Simulation summary

## amorphous In-Ga-Zn-O (In:Ga:Zn = 1:3:6), Zn atom (bonded to 4 O; 2.90 Å from the defect) at an O vacancy holding one H (charge +1; as H on metal; the missing O was bonded to 4 Zn; nearest metals Zn at 2.0 Å, Zn at 2.0 Å, Zn at 2.9 Å, Zn at 2.9 Å and Zn at 3.3 Å)
HSE06 on r2SCAN geometries results
remark: such values missed their lab check; a learned potential made the glass; the sign means little, as η is near 1
quadrupole coupling C_Q of ⁶⁷Zn: 24.4 MHz

## HfO2 [Pca21], La on Hf's site next to Ta on Hf's site, charge -1, spin 1/2, about C1 symmetry, nucleus: Hf with 7 O at 2.04 to 2.24 Å, 3.51 Å from the atom with the most spin
r2SCAN on HSE06 geometries results
remark: hardly checked against measurements for such a metal; the electron may be partly the host's own; the isotropic part lacks core polarization
isotropic ¹⁷⁷Hf hyperfine coupling a: 18.9 MHz
axial ¹⁷⁷Hf hyperfine coupling b (A∥ = a + 2b): 0.64 MHz

## zircon-type HfSiO4, (Ti_{Hf} + V_{O}) complex, charge -1, spin 1/2, about Cs symmetry, nucleus: O with 1 Si at 1.68 Å and 2 Hf at 2.13 to 2.21 Å, 4.47 Å from the atom with the most spin
DFT-HSE06 results
principal ¹⁷O hyperfine value (smallest in size): 2.25 MHz
principal ¹⁷O hyperfine value (middle in size): 2.36 MHz
principal ¹⁷O hyperfine value (largest in size): 3.38 MHz
core-polarization part of the isotropic ¹⁷O hyperfine coupling: -0.33 MHz

## SiH4 adsorbed on Si-terminated tetragonal MoSi2(112) precovered with 3.6 (Cp) per nm², 1.65 nm² cell
rev-vdW-DF2 results
remark: this method missed its lab check on clean surfaces; the search may have missed a lower arrangement of the layer
adsorption energy (negative if bound): -0.21 eV

## interstitial hydrogen in low-density amorphous InGaZnO4 (5.24 g/cm³), N = 168 atoms, sample 5, E_F − E_CBM = 0, with respect to ½H2
DFT-r2SCAN results
remark: a learned potential made the glass; the activation energy is too high, to judge by measurements
lowest formation energy plus long-range migration barrier (charge +1): 0.11 eV

## alpha-quartz SiO2, (C_{O} + Li_{i}) complex, μ_tot(q = +2) = 1 μB, μ_tot(q = +1) = 2 μB, q = +1 in a metastable atomic configuration
DFT-r2SCAN results
remark: one charge is never the lowest (negative U); the pair isn't bound at some charges; such values missed their lab check
relaxation energy (charge +2, from the geometry of charge +1): 1.85 eV

## cubic diamond (C), (Sn_{C} + V_{C}) complex, charge state 0, total spin 1, approximate point group D3d
DD-PBE0 on HSE06 geometries results
net spin on all the C atoms: 1.99 electrons
net spin on all the Sn atoms: 0.01 electrons

## bare CoSi2(111), ending in a Si-Co-Si trilayer, ordered monolayer of the carboxylic acid C13H26O2 (R-COOH → RCOO* + ½ H2, R = dodecyl), coverage 4.1 molecules nm⁻², 2 per surface cell
rev-vdW-DF2 results
remark: this kind of calculation missed its lab check; such tilts were far too large
mean tilt of the tails from the surface normal: 40 degrees

## the reaction cyclo[C(CHC)CH(O)CHCHCH]* + O* → cyclo[C(CHC)CH(O)CHCCH]* + OH* on Rh(100)
optB88-vdW//rev-vdW-DF2 results
remark: the same calculation in rev-vdW-DF2 missed its lab check
activation barrier from the separately adsorbed reactants: 1.45 eV

## ZB GaAs, (Ga_{As} + N_{As}) complex, charge -1, spin 1/2, about C1 symmetry, nucleus: Ga with 1 Ga at 2.45 Å and 3 As at 2.47 to 2.50 Å, 2.45 Å from the atom with the most spin
DD-PBE0 on HSE06 geometries results
remark: the isotropic part lacks core polarization
isotropic ⁶⁹Ga hyperfine coupling a: 213 MHz
axial ⁶⁹Ga hyperfine coupling b (A∥ = a + 2b): 17.4 MHz

## near-interface W vacancy in the amorphous HfO2/monolayer WSe2 stack, in monolayer WSe2, 3.2 Å from interface 1, coordinated by 6 Se
r2SCAN+rVV10 results
remark: one site in one model; the carrier is trapped on other atoms nearby; not converged with the cell's size; a broken-symmetry spin state; the same calculation in HSE06 missed its lab check
effective correlation energy U (charge -3): -0.28 eV

## clean AlN(10-10) slab, surface Al atom (bonded to 3 N, and to N of the adsorbate; level with the adsorbate-free surface's top heavy atom) beside reacted SiH3(NMe2) (split into C2H8NSi (on Al and N) and H (on Al)), adsorption density 1.08 nm⁻²
r2SCAN ΔSCF on r2SCAN+rVV10 geometries results
remark: its lab check passed, but had no case like this; its calibration, in a metal, may not carry over; other products may be lower
core-level Al 2p3/2 binding energy (from the vacuum level of the adsorbate-free surface, calibrated to one measured line): 77.77 eV

## nitrogen vacancy near the Si3N4/GaN(1-100) interface, distance from interface 2 into GaN = 1.6 Å, 4 bonds to Ga
DFT-r2SCAN results
remark: one site in one model; the same calculation in HSE06 missed its lab check
transition level above valence band of GaN (+1/0): 2.25 eV
transition level above valence band of GaN (0/-1): 2.36 eV

## a 3-atom Sn cluster on Ir(111), unreacted with the surface
r2SCAN+rVV10 results
remark: this method missed its lab check
energy of the heaped or upright form less the flat-lying form: 2.55 eV

## Al2O3 (amorphous, bare surface), C atom (in C4H12NSi; bonded to 3 H and N; one of 2 alike) of reacted SiMe3(NMe2) (split into C4H12NSi (on Al and O) and CH3 (on Al)), adsorption density 0.90 nm⁻²
r2SCAN ΔSCF on r2SCAN+rVV10 geometries results
remark: not checked against measurements; one small patch, and a learned potential made the glass; other products may be lower
core-level C 1s binding-energy shift (relative to C bonded to 3 H and N in gaseous SiMe3(NMe2)): 0.55 eV
initial-state part of the C 1s shift (relative to C bonded to 3 H and N in gaseous SiMe3(NMe2)): 1.46 eV
final-state (screening) part of the C 1s shift (relative to C bonded to 3 H and N in gaseous SiMe3(NMe2)): -0.91 eV

## amorphous SrTiO3, reaction Ti-O + H2 → Ti-H + H-O of one molecule with one Ti-O bond, at one 1.99 Å bond picked as typical, with the attacked Ti bonded to 5 O, and the leaving O to 2 Ti and 2 Sr at angles of 86°, 97° and 101° to the bond
rev-vdW-DF2 on r2SCAN+rVV10 geometries results
remark: barely checked against measurements; a learned potential made the glass; other bonds change too; probably about 0.2 eV too low, to judge by coupled cluster on molecules; the search is unsure in glasses with a metal; reducing the cations instead may be far more favourable
transition-state energy (relative to the free gas and the empty glass): 1.83 eV

## bare Pnma-NiSi(010) (shortest cell edge along b), C atom (bonded to O and Cr, and to Si and Ni of the surface) of intact adsorbed Cr(CO)6, adsorption density 0.89 nm⁻²
PBEsol ΔSCF on r2SCAN+rVV10 geometries results
remark: its lab check passed, but had no case like this; the thin slab distorts; the surface is metastable, as it has a lower form; at best metastable, as a reacted form is lower
core-level C 1s binding energy (from the Fermi level, calibrated to one measured line): 284.64 eV

## thermal ALD of NiSi2 on Si-terminated NiSi2(111) from Ni(EtCp)2, then Si2Cl6, then H2, doses: 10 Pa for 2 s then 100 Pa for 10 s then 100 Pa for 10 s, with 5 s purges
a mean-field microkinetic model on rev-vdW-DF2 (worse than guessing on published processes) results
remark: this model missed its lab check; growth from the precursor alone may be false; the model has no sink for the precursor's carbon, so any that stays limits growth; saturation is unsure, as dense layers rebuild the surface; unlimited, CVD-like growth from an endless supply of gas, off the film's composition
net Ni growth per cycle (200 °C): 2.0 atoms/nm²
net Si growth per cycle (200 °C): 0.00 atoms/nm²
net Ni growth per cycle (400 °C): 740 atoms/nm²
net Si growth per cycle (400 °C): 0.68 atoms/nm²

## Si [Fd-3m, #227], substitutional Cr on the Si site at the Lomer dislocation core, Burgers vector 1/2⟨110⟩, line along ⟨110⟩, glide plane (001), core structure: 5/7 ring, one defect per 15.4 Å of line
HSE06 on r2SCAN geometries results
remark: not checked against measurements; the crystal between the cell's cores is strongly sheared
most stable charge state (at the core, Fermi level at mid-gap): -1 e
most stable charge state (in the bulk, Fermi level at mid-gap): 0.00 e
transition level above the bulk valence band (0/-1, in the bulk): 0.88 eV

## MoOCl4* → MoCl4* + O* on Mo(321) precovered with 7.2 CO/nm², slab area 1.11 × 10⁻¹⁴ cm² per cell
RPBE//rev-vdW-DF2 results
remark: the saddle has no imaginary mode on a rigid slab; the layer rearranges into a higher form than its reference, and a lower one may exist; the clean surface's value is doubtful; further bonds break past the saddle
energy of the transition state less that on the clean surface, both relative to the gas: 2.43 eV

## amorphous In-Ga-Zn-O (In:Ga:Zn = 1:2:1), Zn atom (bonded to 4 O; 3.71 Å from the defect) at an O vacancy (charge +2; the missing O was bonded to 2 Ga and 2 Zn; nearest metals Ga at 2.1 Å, Zn at 2.2 Å, Zn at 2.5 Å, Ga at 2.6 Å and Ga at 3.4 Å)
LAK on r2SCAN geometries results
remark: such values missed their lab check; a learned potential made the glass; the sign means little, as η is near 1
quadrupole coupling C_Q of ⁶⁷Zn: -16.6 MHz

## amorphous In-Zn mixed oxide with a molar In-to-Zn ratio of 5:1, In atom (with a share of the trapped electrons; neighbours O at 2.14, 2.22, 2.27, 2.30 and 2.43 Å; nearest metal Zn at 2.68 Å; 1.85 Å from the defect) at an O vacancy (charge 0; the missing O was bonded to 1 In and 2 Zn; nearest metals Zn at 1.6 Å, Zn at 1.6 Å, In at 1.8 Å, In at 3.1 Å and In at 3.6 Å)
HSE06 ΔSCF on r2SCAN geometries results
remark: not checked against measurements; a learned potential made the glass
core-level In 3d binding-energy shift (relative to its element's mean in the defect-free film): -0.25 eV

## beta-Si3N4, (O_{N} + O_{i}) complex, N site, CN = 3 (Si), d_avg = 1.74 Å, M = 1 μB (q = -2), 0 μB (q = -3)
DD-r2SCAN + one-dimensional multiphonon theory with HSE06 coupling results
remark: one charge is never the lowest (negative U); one vibration describes it poorly; the repulsion is overstated; depends on where the coupling is taken; such values missed their lab check badly, and real capture can be far faster
direct multiphonon capture cross-section at 300 K (electron capture at charge -2): 1.4e-19 cm²

## 4H-SiC [P6_3mc, #186], (Mg_{Si} + F_{i}) complex, hexagonal Si site, spin moment 1 μB in charge state -2 and 0 μB in charge state -3
HISS results
remark: one charge is never the lowest (negative U); the pair isn't bound at some charges; such barriers missed their lab check, and real ones can be far lower
classical capture barrier from the configuration-coordinate curves (electron capture at charge -2): 0.04 eV
Marcus capture barrier (electron capture at charge -2): 0.06 eV
Marcus capture barrier (hole capture at charge -3): 0.95 eV

## hexagonal La2O3 [P-3m1], C on O's site, net spin 1 μB at charge +1 and 2 μB at charge 0, in a metastable form at charge 0
DD-r2SCAN results
remark: one charge is never the lowest (negative U); the host also self-traps holes; such values missed their lab check
vertical emission energy if radiative (hole capture at charge 0): 3.67 eV

## Si2N2O [Cmc2_1, #36], (B_{Si} + C_{N}) complex, charge -1, spin 1/2, about C1 symmetry, nucleus: Si with 1 O at 1.64 Å, 2 N at 1.73 to 1.74 Å and 1 C at 1.81 Å, 1.81 Å from the atom with the most spin
r2SCAN on HSE06 geometries results
net spin on the atom (in its Voronoi cell): 0.021 electrons

## the gas-phase oxygen transfer Ir(CH2CHCH2)(CO)2 + N2O → IrO(CH2CHCH2)(CO)2 + N2
PW6B95-D3(BJ)//ωB97X-D3(BJ) results
remark: the same calculation in ωB97M-V missed its lab check on activation energies; a far lower saddle may exist
transition-state enthalpy at 298 K (relative to the separated reactants, singlet path, step 1 of 2): 180.3 kJ/mol

## wurtzite GaN [P6_3mc, #186], (B_{Ga} + Mn_{Ga}) complex, charge +1, spin 3/2, about C1 symmetry, nucleus: Mn with 4 N at 1.87 to 1.94 Å, part of the defect and with the most spin
PBEsol on HSE06 geometries results
net spin on the atom (in its Voronoi cell): 2.733 electrons

## near-interface N vacancy complexed with 2 H atoms at Al2O3/GaN(0001), at a depth of 1.5 Å in GaN, measured from interface 1 between its Ga face (0001) and Al2O3
HISS results
remark: one site in one model; one charge is only metastable; the same calculation in HSE06 missed its lab check
transition level above valence band of GaN (-1/-2): 4.44 eV

## TiN(100), initially bare, with N swapped for 2 O at 5.6 nm⁻², recoil ejection of TiO from the surface, collective outward-normal kick to TiO including bridging ligands, 3 Ti-N, 2 Ti-O and 1 O-Ti surface bonds, Ti 1.77 Å below the highest atom, 0.71 nm² cell, 0 K
r2SCAN molecular dynamics results
remark: not checked against measurements; it probably has to squeeze past another atom; the threshold for a recoil of one of its atoms alone could be quite different
threshold recoil energy: 13.6 eV
ratio of the threshold recoil energy to the frozen-atom removal energy: 1.47

## dissociation of adsorbed Al(CH3CH(CH2)CH3)2(CH2CHCH2) into adsorbed Al(CH3CH(CH2)CH3)(CH2CHCH2) and adsorbed CH3CH(CH2)CH3 on Al-terminated Ni2Al3(10-11)
harmonic transition-state theory on RPBE//rev-vdW-DF2 results
remark: the barrier may be too low, as DFT didn't follow the whole path
log10 of the forward rate constant in s⁻¹ (200 °C): 8.6
log10 of the forward rate constant in s⁻¹ (300 °C): 9.2
log10 of the forward rate constant in s⁻¹ (400 °C): 9.7
log10 of the backward rate constant in s⁻¹ (300 °C, per site at unit coverages): 2.6
log10 of the reaction probability per collision from the gas (300 °C): -3.3

## HfZrO4 [Pc], F on O's site next to F on O's site, polar orthorhombic phase, Hf and Zr in alternate (001) planes, charge -1, spin 1/2, on the O site with 1 Hf and 2 Zr at a mean 2.11 Å and the O site with 1 Hf and 2 Zr at a mean 2.11 Å, about C1 symmetry, nucleus: F with 1 Hf at 2.11 Å and 2 Zr at 2.14 to 2.32 Å, part of the defect, 2.32 Å from the atom with the most spin
r2SCAN on HSE06 geometries results
remark: this charge is never the stable one; in a test radical the isotropic part was over 25% off the all-electron value
isotropic ¹⁹F hyperfine coupling a: 56.8 MHz
axial ¹⁹F hyperfine coupling b (A∥ = a + 2b): 24.2 MHz